Simulation summary

* Nb₇BaO₉ in #123, point defect Bi(Nb) (site 3 of 3), site fraction 1/14: r2SCAN+SOC (remark: doubtful: it includes the strain energy of another functional's geometry) substitution energy 5.31 eV
* HfGeTe, (100) thin film, ~10 Å thick: r2SCAN density of electronic states g(E) within roughly 0.2 eV on either side of the Fermi level 0.288 states/eV per atom
* MgLaZn in P31m, Li substituting for Zn (next to 6 La and 3 Mg), 1 in 9: optB88-vdW density of electronic states g(E) within roughly 0.4 eV on either side of the Fermi level 0.868 states/eV per atom
* Sn₂W₂TeS₇ in #1: rVV10 V/N 23.3 Å³/atom
* Ni₂Co₂W₃NbGe₄ in #6: r2SCAN+rVV10 formation energy from the elements -0.10 eV atom⁻¹
* NbRh in P4/mmm, Mn substituting for Rh, 1 in 16: r2SCAN density of electronic states g(E) within roughly 0.4 eV on either side of the Fermi level 0.810 states/eV per atom, degree of spin polarisation around EF -1.69 %, highest spin moment of any atom 3.785 μ_B
* OsKOBr₄ in #12, 2D form, 2 ML: rVV10 (remark: doubtful) density of electronic states g(E) within roughly 0.2 eV on either side of the Fermi level 0.970 states/eV per atom, highest spin moment of any atom 0.000 μ_B
* CrSb3S8 in R-3m, neutral Cr-on-Sb antisite, 24-atom cell: rVV10 density of electronic states g(E) within roughly 0.4 eV on either side of the Fermi level 0.382 states/eV per atom, degree of spin polarisation around EF 15.87 %, total magnetic moment per cell 6.915 μ_B, highest spin moment of any atom 2.617 μ_B
* La2Ni3Zn5 in P-4m2, neutral Ni interstitial, 30-atom cell, from the pure elements: r2SCAN+rVV10 defect formation enthalpy ΔHf 0.25 eV
* ScCuSSe in C2/m, (110) surface, 10.7 Å film: HSEsol IP 6.04 eV
* Ca2LaZn2Ga2 in R-3m, (11-20) surface, 11.1 Å film: r2SCAN+D3(BJ) (remark: doubtful: the cells may differ in a second way, such as a distortion that only some of them made, so their differences needn't come from the stated change) WF 3.39 eV
* CdFrCl₃ in #221, point defect V(Cd)⁰, 40-atom simulation cell: r2SCAN+D3(BJ) (remark: doubtful: the moment doesn't fit the electron count, so bands are partly filled on this k-mesh) total magnetic moment per cell 0.750 μ_B, highest spin moment of any atom 0.044 μ_B
* orthorhombic zinc germanium dinitride: mBEEF theoretical widest gap in the density of states around EF 2.286 eV, theoretical occupied-unoccupied gap 2.286 eV; vs experiment: band gap 3.2 eV
* Zn₂PdBa in #63: r2SCAN-L density of electronic states g(E) within roughly 0.2 eV on either side of the Fermi level 0.472 states/eV per atom
* Rh₆VTa in #123: HSE06 density of electronic states g(E) within roughly 0.4 eV on either side of the Fermi level 0.389 states/eV per atom
* RbGeO6I in P312: HSE06 theoretical widest gap in the density of states around EF 4.754 eV, theoretical occupied-unoccupied gap 4.754 eV
* NaHSe in Ama2, P substituting for Se, 1 in 16: HSE06 theoretical widest gap in the density of states around EF 1.769 eV, theoretical occupied-unoccupied gap 1.769 eV, total magnetic moment per cell 1 μ_B
* La₂Mg in #63, (001) surface plane, film 5.7 angstroms in thickness: PBEsol+D3(BJ) (remark: doubtful: it includes the strain energy of another functional's geometry) surface energy per unit area 1.07 J m⁻²
* Ni5CuAl4 in P4/mmm, (101) surface, 11.3 Å film: optPBE-vdW (remark: doubtful: it includes the strain energy of another functional's geometry) surface energy per unit area 2.19 J m⁻²
* NbB₄ in #12: PET-OMat-S (machine-learned potential) V/N 9.2 Å³/atom
* AlCo₂Zr₂ in #127, (100) surface plane, film 13.7 angstroms in thickness: LDA WF 3.79 eV
* PdIrHfSc in #216, point defect Hf(Pd)⁰, 32-atom simulation cell: MS1 density of electronic states g(E) within roughly 0.4 eV on either side of the Fermi level 0.745 states/eV per atom
* In2Ga3P5 in C2: PET-MAD-S 1.6 (machine-learned potential) formation energy from the elements -0.45 eV atom⁻¹
* Al3Ga5C6 in Pm: HLE16 effective mass of electrons 0.26 m_0